{"formula": "CSnV2", "sg": "R-3m, #166", "xc": "r²SCAN", "imaginary part of the interband dielectric function at 3 eV": 15, "imaginary part of the interband dielectric function at 5 eV": 13}
{"formula": "Co2O7PV", "sg": "Cm, #8", "xc": "r2SCAN+U", "bulk modulus B0 [GPa]": 128}
{"formula": "Cl2IKMn", "sg": "P21/m, #11", "xc": "r2SCAN+U+rVV10", "me* along b [mₑ]": 3.7, "electron mass in a direction 7° away from the perpendicular to the b–c plane [mₑ]": 13, "conduction-band effective mass at 7° from the c axis [mₑ]": 16}
{"formula": "Ca3Pd2Sb3", "sg": "Cmcm, #63", "xc": "r²SCAN", "dNN(Pd–Sb) [Å]": 2.66, "dNN(Ca–Sb) [Å]": 3.23}
{"formula": "AlZnZr3", "sg": "Cmcm, #63", "xc": "r²SCAN", "Re(ε) at 633 nm": 4.2, "absorptive part ε2 of the complex permittivity for 633 nm light": 30}
{"formula": "fransoletite (Ca3Be2(HPO4)2(PO4)2·4H2O)", "xc": "HSE06", "calculated VBM–CBM gap [eV]": 7.24}
{"formula": "Cl6LiMoRb", "sg": "C2, #5", "xc": "r2SCAN+U+rVV10", "fully spin-polarised energy range at the top of the valence band [eV]": 0.72, "absolute difference between majority- and minority-spin CBM energies [eV]": 1.18}
{"formula": "I6LiRbTe", "sg": "P312, #149", "xc": "r2SCAN+rVV10", "mean Bader basin volume V_Bader of Rb [Å^3]": 30.3, "mean Bader basin volume V_Bader of Li [Å^3]": 4.1, "mean Bader basin volume V_Bader of Te [Å^3]": 23.4, "mean Bader basin volume V_Bader of I [Å^3]": 53.6}
{"formula": "Ag5AuZn2", "sg": "Pbam", "xc": "r²SCAN", "Ag 4d projected DOS at the Fermi level (states/eV per Ag atom)": 0.040, "Au 5d projected DOS at the Fermi level (states/eV per Au atom)": 0.062, "Zn 3d projected DOS at the Fermi level (states/eV per Zn atom)": 0.003}
{"formula": "CuSb", "sg": "P63/mmc", "xc": "r²SCAN", "ρλ product along the least favorable axis [×10⁻¹⁶ Ω m²]": 9.22}
{"formula": "Rh2SiTa", "sg": "Cmcm, #63", "xc": "r²SCAN", "formation energy from the elements [eV/atom]": -0.77}
{"formula": "Cu3Ag2Au3", "sg": "Immm", "xc": "r²SCAN", "ħω_p [eV]": 7.65, "root mean square (RMS) electron velocity on the Fermi surface [×10⁵ m/s]": 11.3, "figure of merit ρ0λ [×10⁻¹⁶ Ω m²]": 9.93, "minimum plasma frequency [eV]": 7.53, "largest principal plasma frequency [eV]": 7.82, "resistivity scaling figure of merit ρλ for the best axis [×10⁻¹⁶ Ω m²]": 9.54}
{"formula": "Al3Pt4SnY2", "sg": "P-4m2, #115", "xc": "r²SCAN", "electronic density of states at the Fermi level N(EF) [per eV per atom]": 0.43}
{"formula": "BrCa4PSe2", "sg": "P2/m, #10", "xc": "HSE06", "calculated lowest direct bandgap [eV]": 1.65, "calculated energy gap including spin-orbit interaction [eV]": 1.64}
{"formula": "Ba2Li2O40P12Pb7", "sg": "P-1, #2", "xc": "r²SCAN", "mean Bader basin volume V_Bader of Li [Å^3]": 3.1, "mean Bader basin volume V_Bader of Ba [Å^3]": 23.8, "mean Bader basin volume V_Bader of Pb [Å^3]": 21.8, "mean Bader basin volume V_Bader of P [Å^3]": 2.9, "mean Bader basin volume V_Bader of O [Å^3]": 15.8}
{"formula": "Bi2O11Sr6", "sg": "P1, #1", "xc": "r²SCAN", "electron occupation of the 6s subshell per bismuth atom": 1.0, "bismuth 6s band centre (filled states only, valence band top at zero) [eV]": -8.10, "electron occupation of the 6p subshell per bismuth atom": 1.1, "bismuth 6p band centre (filled states only, valence band top at zero) [eV]": -3.33, "electron occupation of the 2p subshell per oxygen atom": 5.2, "oxygen 2p band centre (filled states only, valence band top at zero) [eV]": -1.36}
{"formula": "GaK5Sn2", "sg": "P21/m, #11", "xc": "r2SCAN shifted to the HSE06 gap", "calculated E_onset − Eg [eV]": 0.32, "lowest photon energy with direct absorption coefficient α_dir ≥ 10 μm⁻¹ [eV]": 1.20, "direct contribution to the absorption coefficient at 589 nm [per μm]": 39, "ideal solar cell efficiency η (thickness L = 0.5 μm, direct absorption) [%]": 10.8}
{"formula": "La2Au3", "sg": "Cmcm", "xc": "r²SCAN", "calculated VBM–CBM gap [eV]": 0.00}
{"formula": "Ag4AlBa", "sg": "P-6m2, #187", "xc": "r²SCAN", "mean Bader basin volume V_Bader of Ba [Å^3]": 27.5, "mean Bader basin volume V_Bader of Ag [Å^3]": 22.8, "mean Bader basin volume V_Bader of Al [Å^3]": 16.0}
{"formula": "In5PtRh4", "sg": "P4/mmm, #123", "xc": "r²SCAN", "ρλ product along the least favorable axis [×10⁻¹⁶ Ω m²]": 17.0}
{"formula": "Co5GeMn6", "sg": "Cmmm, #65", "xc": "r²SCAN", "bulk modulus B0 [GPa]": 104}
{"formula": "Cu2MgO8V2", "sg": "P21/c, #14", "xc": "r²SCAN", "electron effective mass mn* (density of states) [mₑ]": 14, "conduction band effective density of states Nc at 300 K [per cm³]": 1.3e+21, "energy offset of the next same-spin conduction band [eV]": 0.00, "mh [mₑ]": 10, "mdh* [mₑ]": 6.6, "VB effective density of states at 300 K [per cm³]": 4.2e+20}
{"formula": "Cu7PS6", "sg": "P213", "xc": "r²SCAN", "mean Bader basin volume V_Bader of Cu [Å^3]": 13.1, "mean Bader basin volume V_Bader of P [Å^3]": 10.1, "mean Bader basin volume V_Bader of S [Å^3]": 20.1}
{"formula": "Au3In2Sb", "sg": "Cmcm, #63", "xc": "r²SCAN", "absolute value of the nuclear quadrupole coupling constant of antimony [MHz]": 109, "maximum antimony nuclear quadrupole resonance (NQR) frequency [MHz]": 32.6}
{"formula": "Ti2RuRh", "sg": "Fm-3m", "xc": "r²SCAN", "imaginary part of the interband dielectric function at 3 eV": 34, "imaginary part of the interband dielectric function at 5 eV": 15}
{"formula": "AuPd2Y3", "sg": "P21/m, #11", "xc": "r²SCAN", "11 component of the elastic stiffness tensor in Voigt notation [GPa]": 129, "12 component of the elastic stiffness tensor in Voigt notation [GPa]": 83.1, "13 component of the elastic stiffness tensor in Voigt notation [GPa]": 68.2, "22 component of the elastic stiffness tensor in Voigt notation [GPa]": 128, "23 component of the elastic stiffness tensor in Voigt notation [GPa]": 73.6, "33 component of the elastic stiffness tensor in Voigt notation [GPa]": 110}
{"formula": "I2SnY2", "sg": "R-3m, #166", "xc": "r2SCAN+rVV10", "average net Bader charge per Y atom [e]": 1.74, "average net Bader charge per Sn atom [e]": -2.02, "average net Bader charge per I atom [e]": -0.73}
{"formula": "NaP2S6Y", "sg": "P-1, #2", "xc": "r2SCAN shifted to the HSE06 gap", "589 nm refractive index along an indicatrix axis inclined at 48° to b": 2.28, "refractive index for 589 nm light polarised at an angle of 38° to the a-axis": 2.37, "principal refractive index at 589 nm (axis inclined 36° to c)": 2.50}
{"formula": "CsLaTe2", "sg": "R-3m", "xc": "HSE06", "calculated lowest direct bandgap [eV]": 2.73, "calculated energy gap including spin-orbit interaction [eV]": 1.91, "calculated smallest direct gap including spin–orbit coupling (SOC) [eV]": 2.46}
{"formula": "F5VZn", "sg": "C2/c, #15", "xc": "r2SCAN+U", "calculated VBM–CBM gap [eV]": 1.97}
{"formula": "BaNiZn4", "sg": "Immm, #71", "xc": "r²SCAN", "absolute value of the nuclear quadrupole coupling constant of nickel [MHz]": 20.4, "maximum nickel nuclear quadrupole resonance (NQR) frequency [MHz]": 11.2}
{"formula": "HfIrRuSc", "sg": "F-43m, #216", "xc": "r²SCAN", "total DOS at the Fermi energy calculated with SOC [per eV per atom]": 0.19, "spin-orbit-corrected cohesive energy E_coh [eV/atom]": 6.63}